Simulation summary

formula	symmetry	case	theory	result
CO2-III	Cmce	under 6 GPa	HSE06+D3	longest distance from C to its first shell of neighbours 1.159 Å; change in volume -26.50 %
C7H12Cl6N6O6	C2	-	r²SCAN+D3(BJ)	longest distance from C to its first shell of neighbours 1.789 Å
hexachlorobenzene (C6Cl6)	-	biaxial ε∥ = -0.5%, (100) plane	HSE06+D3	longest distance from C to its first shell of neighbours 1.397 Å; strain normal to the (100) plane 0.278 %
C3H6N8	P-1	under 0.5 GPa	r²SCAN+D3(BJ)	longest distance from C to its first shell of neighbours 1.386 Å; change in volume -2.157 %
Co2C	Pnnm	-0.8% strain applied along the [001] axis	r²SCAN	longest distance from C to its first shell of neighbours 1.889 Å; mean transverse strain 0.258 %
C20H14S2	P2_1/c	under 2 GPa	HSE06+D3	longest distance from C to its first shell of neighbours 1.479 Å; change in volume -11.54 %
C8H6O4	P-1	under 4 GPa	r²SCAN+D3(BJ)	longest distance from C to its first shell of neighbours 1.448 Å; change in volume -14.73 %
C16H10ZnN4O2	P-1	under 2 GPa	r²SCAN+D3(BJ)	longest distance from C to its first shell of neighbours 1.433 Å; change in volume -8.819 %